{"compound": "Li2BiSb", "space_group": "P4/mmm, no. 123", "method": "r2SCAN meta-GGA", "smallest eigenvalue of the plasma frequency tensor [eV]": 4.97, "flat-surface absorptance averaged over the solar spectrum [%]": 21, "plasmonic figure of merit −ε′/ε″ at 250 nm": 0.33, "reflectivity at 250 nm [%]": 44, "visible light transmission (VLT) at 10 nm film thickness [%]": 62, "reflectance difference between polarizations at 250 nm [points]": 12}
{"compound": "LiMgPdSi", "space_group": "F-43m", "method": "r2SCAN meta-GGA", "smallest eigenvalue of the plasma frequency tensor [eV]": 6.53, "flat-surface absorptance averaged over the solar spectrum [%]": 34, "plasmonic figure of merit −ε′/ε″ at 633 nm": 1.83, "reflectivity at 633 nm [%]": 64, "visible light transmission (VLT) at 10 nm film thickness [%]": 88}
{"compound": "LiPdCd2", "space_group": "Fm-3m, no. 225", "system": "wavelength: 633, thickness: 10", "method": "GGA-PBEsol", "smallest eigenvalue of the plasma frequency tensor [eV]": 7.95, "plasma frequency anisotropy ω_p,mid/ω_p,max along the principal axes": 1, "reflectivity at 633 nm [%]": 89, "plasmonic figure of merit −ε′/ε″ at 633 nm": 4.17, "L* value": 89, "a*": 6}
{"compound": "Mg2B", "space_group": "Pnma", "system": "wavelength: 250, thickness: 10", "method": "GGA-PBEsol", "smallest eigenvalue of the plasma frequency tensor [eV]": 2.98, "plasma frequency anisotropy ω_p,mid/ω_p,max along the principal axes": 0.58, "reflectivity at 250 nm [%]": 67, "plasmonic figure of merit −ε′/ε″ at 250 nm": 1.37, "L* value": 82, "a*": 1}
{"compound": "Y3Pd2Pt4In3", "space_group": "C2/m, no. 12", "system": "wavelength: 633, thickness: 10", "method": "GGA-PBEsol", "smallest eigenvalue of the plasma frequency tensor [eV]": 3.89, "plasma frequency anisotropy ω_p,mid/ω_p,max along the principal axes": 0.94, "reflectivity at 633 nm [%]": 65, "plasmonic figure of merit −ε′/ε″ at 633 nm": 1.03, "L* value": 75, "a*": 12}
{"compound": "PtCu3Ga8", "space_group": "P4/mmm, no. 123", "system": "wavelength: 532, thickness: 10", "method": "r2SCAN meta-GGA", "smallest eigenvalue of the plasma frequency tensor [eV]": 5.92, "reflectivity at 532 nm [%]": 55, "plasmonic figure of merit −ε′/ε″ at 532 nm": 0.00, "L* value": 80, "a*": 3, "color coordinate b*": -1}
{"compound": "InSn5Ta2S4", "space_group": "P-6m2, no. 187", "method": "r²SCAN+rVV10", "smallest eigenvalue of the plasma frequency tensor [eV]": 2.09, "flat-surface absorptance averaged over the solar spectrum [%]": 31, "plasmonic figure of merit −ε′/ε″ at 633 nm": 0.66, "reflectivity at 633 nm [%]": 71, "visible light transmission (VLT) at 10 nm film thickness [%]": 22, "reflectance difference between polarizations at 633 nm [points]": 14}
{"compound": "YCBr", "space_group": "C2/m, no. 12", "method": "r²SCAN+rVV10", "smallest eigenvalue of the plasma frequency tensor [eV]": 0.34, "flat-surface absorptance averaged over the solar spectrum [%]": 54, "plasmonic figure of merit −ε′/ε″ at 633 nm": 0.00, "reflectivity at 633 nm [%]": 35, "visible light transmission (VLT) at 10 nm film thickness [%]": 93, "reflectance difference between polarizations at 633 nm [points]": 82}
{"compound": "PtAsS", "space_group": "P213", "system": "wavelength: 633, thickness: 200", "method": "GGA-PBEsol", "smallest eigenvalue of the plasma frequency tensor [eV]": 3.38, "plasma frequency anisotropy ω_p,mid/ω_p,max along the principal axes": 1, "reflectivity at 633 nm [%]": 34, "plasmonic figure of merit −ε′/ε″ at 633 nm": 0.00, "L* value": 70, "a*": -6}
{"compound": "RbScBr3", "space_group": "P63/mmc, no. 194", "method": "r²SCAN+rVV10", "smallest eigenvalue of the plasma frequency tensor [eV]": 0.78, "flat-surface absorptance averaged over the solar spectrum [%]": 80, "plasmonic figure of merit −ε′/ε″ at 633 nm": 0.00, "reflectivity at 633 nm [%]": 6}
{"compound": "Nb2In7C", "space_group": "P-3m1, no. 164", "system": "wavelength: 633, thickness: 10", "method": "GGA-PBEsol", "smallest eigenvalue of the plasma frequency tensor [eV]": 4.11, "plasma frequency anisotropy ω_p,mid/ω_p,max along the principal axes": 1, "reflectivity at 633 nm [%]": 83, "plasmonic figure of merit −ε′/ε″ at 633 nm": 1.41, "L* value": 93, "a*": -1}
{"compound": "HfZrBI2", "space_group": "P3m1", "system": "wavelength: 633, thickness: 10", "method": "r2SCAN meta-GGA", "smallest eigenvalue of the plasma frequency tensor [eV]": 0.73, "spectral width of the transparent region above the lowest plasmon frequency [eV]": 0.00, "reflectivity at 633 nm [%]": 30, "plasmonic figure of merit −ε′/ε″ at 633 nm": 0.00, "L* value": 53, "a*": 13}
{"compound": "TlY2O2", "space_group": "I4/mmm, no. 139", "method": "r2SCAN meta-GGA", "smallest eigenvalue of the plasma frequency tensor [eV]": 0.73, "flat-surface absorptance averaged over the solar spectrum [%]": 44, "visible light transmission (VLT) at 200 nm film thickness [%]": 41, "plasma frequency anisotropy ω_p,mid/ω_p,max along the principal axes": 1}
{"compound": "CaPtAl6", "space_group": "P4/mmm, no. 123", "system": "wavelength: 633, thickness: 10", "method": "GGA-PBE", "smallest eigenvalue of the plasma frequency tensor [eV]": 4.57, "reflectivity at 633 nm [%]": 60, "plasmonic figure of merit −ε′/ε″ at 633 nm": 0.00, "L* value": 82, "a*": 1, "color coordinate b*": 0.00}
{"compound": "NaCa3F6", "space_group": "R-3m", "method": "r2SCAN meta-GGA", "smallest eigenvalue of the plasma frequency tensor [eV]": 0.01, "flat-surface absorptance averaged over the solar spectrum [%]": 61}
{"compound": "BaNb5O8", "space_group": "P4/m", "method": "r2SCAN meta-GGA", "smallest eigenvalue of the plasma frequency tensor [eV]": 2.09, "flat-surface absorptance averaged over the solar spectrum [%]": 66, "visible light transmission (VLT) at 200 nm film thickness [%]": 0.0, "plasma frequency anisotropy ω_p,mid/ω_p,max along the principal axes": 0.77}